dipolar dissociation (DD) channel e⁻ + SbO2(OH) → O⁻ + [SbO(OH)]⁺ + e⁻ (gas phase) by r²SCAN-D4//ωB97X-D3(BJ) (remark: not checked against measurements) → minimum energy thermochemically required for the reaction at 0 K 10.54 eV
gas-phase dissociative ionization e⁻ + CuCp(NCMe) → CuCp⁺ + MeCN + 2 e⁻, NCMe: acetonitrile by B2GP-PLYP-D3(BJ)//ωB97X-D3(BJ) (remark: not checked against measurements) → minimum energy thermochemically required for the reaction at 0 K 9.22 eV
dissociative (e,2e) reaction of gas-phase SiH(NH2)3 leading to neutral Si(NH2)3 and the H⁺ ion by ωB97M-V//ωB97X-D3(BJ) (remark: not checked against measurements) → minimum energy thermochemically required for the reaction at 0 K 17.54 eV
gas-phase dissociative ionization e⁻ + TaCl(OMe) → Ta(OMe) + Cl⁺ + 2 e⁻ by PBE0-D3(BJ)//ωB97X-D3(BJ) (remark: not checked against measurements; a ground state's spin is unsure) → minimum energy thermochemically required for the reaction at 0 K 18.39 eV
electron ionization of gaseous LuCl with loss of a neutral chlorine atom to leave Lu⁺ + 2e⁻ by B2GP-PLYP-D3(BJ)//ωB97X-D3(BJ) (remark: not checked against measurements) → minimum energy thermochemically required for the reaction at 0 K 10.87 eV
the gas-phase dissociative electron attachment e⁻ + SOCl2 → SOCl + Cl⁻ by ωB97M-V//ωB97X-D3(BJ) (remark: not checked against measurements) → minimum energy thermochemically required for the reaction at 0 K -1.42 eV
process e⁻ + Ge(SH)2 → Ge(SH) + SH⁻ (dissociative attachment, gas phase) by r²SCAN-D4//ωB97X-D3(BJ) (remark: not checked against measurements) → minimum energy thermochemically required for the reaction at 0 K 1.05 eV
the gas-phase dissociative ionization e⁻ + SeCl(OiPr) → SeCl + OiPr⁺ (rearranged) + 2 e⁻ by B2GP-PLYP-D3(BJ)//ωB97X-D3(BJ) (remark: not checked against measurements) → minimum energy thermochemically required for the reaction at 0 K 8.03 eV
the gas-phase dissociative ionization e⁻ + IrCp(CO)(PH3) → IrCp(CO)⁺ + PH3 + 2 e⁻ by PBE0-D3(BJ)//ωB97X-D3(BJ) (remark: not checked against measurements) → minimum energy thermochemically required for the reaction at 0 K 9.49 eV
the gas-phase ion-pair formation e⁻ + MoO3 → MoO2⁺ + O⁻ + e⁻ by r²SCAN-D4//ωB97X-D3(BJ) (remark: not checked against measurements) → minimum energy thermochemically required for the reaction at 0 K 13.23 eV
gas-phase negative ion formation via e⁻ + GeF(OH) → Ge(OH) + F⁻ by PBE0-D3(BJ)//ωB97X-D3(BJ) (remark: not checked against measurements) → minimum energy thermochemically required for the reaction at 0 K 2.31 eV
dipolar dissociation (DD) channel e⁻ + IrO2I → O⁻ + [IrOI]⁺ + e⁻ (gas phase) by PBE0-D3(BJ)//ωB97X-D3(BJ) (remark: not checked against measurements; a ground state's spin is unsure) → minimum energy thermochemically required for the reaction at 0 K 12.89 eV
gas-phase ion-pair formation e⁻ + Hdmae → NMe2⁻ + CH2CH2OH⁺ (rearranged) + e⁻, parent molecule: 2-dimethylaminoethanol by PBE0-D3(BJ)//ωB97X-D3(BJ) (remark: not checked against measurements) → minimum energy thermochemically required for the reaction at 0 K 9.25 eV
dissociative electron attachment to gas-phase HfOCl yielding HfCl⁻ + O by CCSD(T)//ωB97X-D3(BJ) (remark: not checked against measurements) → minimum energy thermochemically required for the reaction at 0 K 7.07 eV
the gas-phase dissociative electron attachment e⁻ + SiMe2(NH2)2 → SiMe(NH2)2⁻ + CH3 by CCSD(T)//ωB97X-D3(BJ) (remark: not checked against measurements) → minimum energy thermochemically required for the reaction at 0 K 3.15 eV
gas-phase dissociative ionization e⁻ + HfMeF → HfMe⁺ + F + 2 e⁻ by r²SCAN-D4//ωB97X-D3(BJ) (remark: not checked against measurements; the spin-orbit correction may lower a closed shell slightly too much) → minimum energy thermochemically required for the reaction at 0 K 13.25 eV